Simulation summary

ωB97X-D3(BJ) gives gaseous AsCl2(NEt2)⁺ (doublet, cation of: dichloro(diethylamino)arsine) (remark: the ion is at best metastable) a Hirshfeld charge on the As atom of 0.47 e, a least positive Hirshfeld charge on one Cl atom of -0.03 e, a most positive Hirshfeld charge on one Cl atom of -0.01 e, a Hirshfeld charge on the diethylamido ligand of 0.57 e, a Hirshfeld spin population on the As atom of 0.02 and a lowest Hirshfeld spin population on one Cl atom of 0.00.
ωB97X-D3(BJ) predicts that gaseous As(CF3)⁻ (doublet, anion of: (trifluoromethyl)arsenic) has a Hirshfeld charge on the As atom of -0.58 e, a Hirshfeld charge on the trifluoromethyl ligand of -0.41 e, a Hirshfeld spin population on the As atom of 0.91 and a Hirshfeld spin population on the trifluoromethyl ligand of 0.09.
ωB97X-D3(BJ) gives gaseous AsOCl3⁺ (doublet, cation of: trichlorooxoarsenic) a Hirshfeld charge on the As atom of 0.60 e, a Hirshfeld charge on the O atom of -0.03 e, a least positive Hirshfeld charge on one Cl atom of 0.14 e, a most positive Hirshfeld charge on one Cl atom of 0.15 e, a Hirshfeld spin population on the As atom of 0.04 and a Hirshfeld spin population on the O atom of 0.91.
ωB97X-D3(BJ) predicts that gaseous AsO2Cl (name: chlorodioxoarsenic) has a Hirshfeld charge on the As atom of 0.68 e, a Hirshfeld charge on each O atom of -0.33 e and a Hirshfeld charge on the Cl atom of -0.01 e.
ωB97X-D3(BJ) predicts that gaseous AsCl2(SMe) (name: dichloro(methanethiolato)arsine) has a Hirshfeld charge on the As atom of 0.30 e, a Hirshfeld charge on each Cl atom of -0.13 e and a Hirshfeld charge on the methanethiolato ligand of -0.04 e.
ωB97X-D3(BJ) predicts that gaseous AsH2(SMe)⁺ (doublet, cation of: (methanethiolato)arsine) has a Hirshfeld charge on the As atom of 0.39 e, a Hirshfeld charge on each lone H on the central As of 0.06 e, a Hirshfeld charge on the methanethiolato ligand of 0.48 e, a Hirshfeld spin population on the As atom of 0.30, a Hirshfeld spin population on each lone H on the central As of 0.05 and a Hirshfeld spin population on the methanethiolato ligand of 0.62.
ωB97X-D3(BJ) gives gaseous As(OH)2⁻ (singlet, anion of: dihydroxoarsenic) a Hirshfeld charge on the As atom of -0.40 e and a Hirshfeld charge on each hydroxo ligand of -0.30 e.
ωB97X-D3(BJ) predicts that gaseous AsH(tBu)⁻ (singlet, anion of: (tert-butyl)hydridoarsenic) has a Hirshfeld charge on the As atom of -0.52 e, a Hirshfeld charge on the lone H on the central As of -0.09 e and a Hirshfeld charge on the tert-butyl ligand of -0.39 e.